Q: What does r2SCAN+rVV10 give for an unsupported (111) nanosheet comprising 5 cationic layers of orthorhombic Pca21-ZrO<sub>2</sub> (polar c direction, ε<sub>∥</sub> = +1.5% (biaxial), each 47 Å² cell carrying 1 extra OH⁻ on its positive surface and 1 extra H⁺ on its negative surface) (remark: not checked against measurements)?
A: The mean Bader charge of the cations in cation layer 1 from the face the polarization points toward is 2.65 e, the mean Bader charge of the cations in cation layer 2 from the face the polarization points toward is 2.68 e, the mean Bader charge of the cations in cation layer 3 from the face the polarization points toward is 2.69 e, the mean Bader charge of the cations in cation layer 4 from the face the polarization points toward is 2.68 e and the mean Bader charge of the cations in cation layer 5 from the face the polarization points toward is 2.65 e.

Q: What does r2SCAN+rVV10 give for a free-standing rutile (P42/mnm) TiO<sub>2</sub>(110) slab with 8 cation layers (clean slab) (remark: not checked against measurements)?
A: The average Bader charge per cation in cation layer 1 from each surface, both sides averaged is 2.31 e, the average Bader charge per cation in cation layer 2 from each surface, both sides averaged is 2.35 e, the average Bader charge per cation in cation layer 3 from each surface, both sides averaged is 2.35 e and the average Bader charge per cation in cation layer 4 from each surface, both sides averaged is 2.36 e.

Task: estimate the r2SCAN+rVV10 result for a free-standing rutile (P42/mnm) SnO<sub>2</sub>(101) slab with 6 cation layers (pristine surfaces, ε<sub>biaxial</sub> = +2%) (remark: not checked against measurements).
Answer: average Bader charge per cation in cation layer 1 from each surface, both sides averaged 2.46 e, average Bader charge per cation in cation layer 2 from each surface, both sides averaged 2.58 e and average Bader charge per cation in cation layer 3 from each surface, both sides averaged 2.59 e

Q: What does r2SCAN+rVV10 give for a free-standing (111) film of 5 cation layers cut from polar orthorhombic (Pca21) HfO2 (polar axis c, with 2 H2O taken up on each face per 45 Å² cell) (remark: not checked against measurements)?
A: The mean Bader charge of the cations in cation layer 1 from the face the polarization points toward is 2.65 e, the mean Bader charge of the cations in cation layer 2 from the face the polarization points toward is 2.66 e, the mean Bader charge of the cations in cation layer 3 from the face the polarization points toward is 2.66 e, the mean Bader charge of the cations in cation layer 4 from the face the polarization points toward is 2.67 e and the mean Bader charge of the cations in cation layer 5 from the face the polarization points toward is 2.66 e.

Q: What does r2SCAN+rVV10 give for a free-standing (101) film of 3 cation layers cut from tetragonal (P42/nmc) Hf0.5Zr0.5O2 (indexed on a 3.6 × 3.6 × 5.2 Å cell, Hf and Zr in alternate planes, in-plane lattice relaxed, with areas as cut, bare) (remark: not checked against measurements; the film left that phase as it relaxed, and what it became depends on the search)?
A: The average Bader charge per cation in cation layer 1 from each surface, both sides averaged is 2.68 e and the average Bader charge per cation in cation layer 2 from each surface, both sides averaged is 2.70 e.

Q: What does r2SCAN+rVV10 give for a freestanding (0001)-oriented α-Al<sub>2</sub>O<sub>3</sub> (corundum structure, R-3c) film 4 cation layers thick (indices based on a 4.8 × 4.8 × 13.0 Å unit cell, bare surfaces) (remark: not checked against measurements)?
A: The average Bader charge per cation in cation layer 1 from each surface, both sides averaged is 2.48 e and the average Bader charge per cation in cation layer 2 from each surface, both sides averaged is 2.52 e.

Task: estimate the r2SCAN+rVV10 result for an unsupported w-GaN(10-10) film (P6_3mc, 8 cation layers) (clean slab) (remark: not checked against measurements).
Answer: average Bader charge per cation in cation layer 1 from each surface, both sides averaged 1.57 e, average Bader charge per cation in cation layer 2 from each surface, both sides averaged 1.61 e, average Bader charge per cation in cation layer 3 from each surface, both sides averaged 1.62 e and average Bader charge per cation in cation layer 4 from each surface, both sides averaged 1.62 e